Crystal, Space group, Case, Functional, Remark, Result
Rb4ZnSb2, R-3m, -, r2SCAN+rVV10, -, average self-force constant of Rb 21 N/m; average self-force constant of Zn 99 N/m; average self-force constant of Sb 72 N/m
tetragonal ordered Mg0.25Hg0.5Cd0.25S, "I-42m, #121", holes, HSE06 + spin-orbit coupling, -, absolute Seebeck coefficient S(T = 300 K) at doping level N = 1e+18 cm⁻³ 576 uV/K; absolute Seebeck coefficient S(T = 300 K) at doping level N = 1e+19 cm⁻³ 380 uV/K; absolute Seebeck coefficient S(T = 300 K) at doping level N = 1e+20 cm⁻³ 197 uV/K; absolute Seebeck coefficient S(T = 300 K) at doping level N = 1e+21 cm⁻³ 73 uV/K
monoclinic Bi2CuPtO6, "P21/c, #14", T/K = 300, r²SCAN, -, median mean free path of heat carriers 50 nm; median group velocity of heat-carrying phonons 2.1 km/s; median τ of heat-carrying phonons 21 ps
BaLaZnNbO6, P1, -, r²SCAN, signs depend on the cell's orientation, frequency-doubling coefficient d22 -3.17 pm/V; frequency-doubling coefficient d12 -3.10 pm/V; frequency-doubling coefficient d33 2.98 pm/V; frequency-doubling coefficient d31 -1.77 pm/V; frequency-doubling coefficient d11 1.69 pm/V; frequency-doubling coefficient d23 1.58 pm/V
monoclinic In(TeO3)F, "P21/c, #14", -, r2SCAN and r2SCAN+rVV10, -, ε_s 10.9
monoclinic TlHPO3, "P21/c, #14", electrons, r2SCAN + spin-orbit coupling, -, maximum S²σ/τ at room temperature 13 ×10¹⁰ W/(m K² s); maximum S²σ/τ at 600 K 29 ×10¹⁰ W/(m K² s); maximum S²σ/τ at 900 K 44 ×10¹⁰ W/(m K² s)
monoclinic BiScO4, "P2/c, #13", -, HSE, -, ion-clamped dielectric constant 4.87; refraction index 2.21; n_max − n_min 0.142; normal-incidence reflectance below the band gap 0.142; electronic contribution to the polarizability 10.2 Å³ per formula unit
PbFCl-type barium fluoride iodide, -, T/K = 300, r2SCAN+rVV10, -, a-axis lattice thermal conductivity of a single 100 nm grain 2.1 W/m·K; κ_L along b in a single 100 nm grain 2.1 W/m·K; intragranular κ_lat along the c axis (grain size 100 nm) 1.2 W/m·K